When NaTiNCl (R3m) is calculated with GGA-PBEsol, the mean Fermi velocity ⟨v$_{F}$⟩ is 1.525 10⁵ m/s and the largest on-site spin moment is 0.570 μB.
When BiSbGa$_{2}$Te$_{6}$ (Pm) is calculated with PBE+D3(BJ), the lattice parameter a is 7.266 Å, the b-axis lattice constant is 4.115 Å, the c is 10.00 Å, the calculated density is 7.051 g cm⁻³, the average nearest-neighbor distance ⟨d$_{NN}$⟩ is 2.884 Å and the lattice parameter β (conventional cell) is 103.2 degrees.
When ordered Ta$_{0.5}$Nb$_{0.5}$C (Fd$\bar{3}$m) is calculated with LDA, the DOS within ~0.4 eV of E$_{F}$ is 0.331 states/eV per atom and the total energy with respect to the P4/mmm-ordered phase is -0.949 meV/atom.
We ran PBE+D3(BJ) on BiSb$_{3}$Se$_{2}$Te$_{4}$ (R3m) and found that its E$_{form}$ is -0.18 eV/atom.
When InGaAlP3 (Cm) (+0.8% biaxial strain in the (100) plane) is calculated with rev-vdW-DF2, the hole effective mass (harmonic mean over directions) is 0.234 m0.
We ran GGA-PBE on barium strontium titanium oxide (BaSrTi$_{2}$O$_{6}$) (P4/mmm) (+1% axial strain in the [001] direction) (remark: doubtful) and found that its hole effective mass (harmonic mean over directions) is 1.208 m0.
When titanium silicide (Ti$_{2}$Si) (Fd$\bar{3}$m) is calculated with GGA-PBEsol, the E$_{form}$ is -0.11 eV/atom.
When rock-salt InN is calculated with AM05, the Hill-averaged shear modulus G$_{H}$ is 102.3 GPa, the VRH-averaged elastic modulus E is 257.5 GPa, the elastic constant C$_{11}$ is 282.6 GPa, the elastic constant C$_{12}$ is 125.2 GPa and the elastic constant C$_{44}$ is 122.0 GPa.